Simulation summary

Compound & Space group & Theory & Real part of the dielectric function at 633 nm & ε$_2$ at 633 nm \\
\hline
Ba3Al2Si3 & Cmcm & r2SCAN & 12 & 17 \\
tetragonal Nb$_5$H$_4$ & I4/m & r2SCAN & 1.9 & 23 \\
La2MgAg3 & P-3m1 & r2SCAN & -7.0 & 14 \\
Hf2TiB2 & Immm & r2SCAN & 6.1 & 19 \\
hexagonal In$_2$Pd$_4$YBa & P-6m2 & r2SCAN & -3.3 & 8.9 \\
Ni3PtSi2 & P4mm & r2SCAN & 2.8 & 21 \\
hexagonal In$_2$RhZr$_6$ & P-62m & r2SCAN & 1.1 & 20 \\
hexagonal CuRu$_6$P$_4$ & P-6m2 & r2SCAN & 3.8 & 27 \\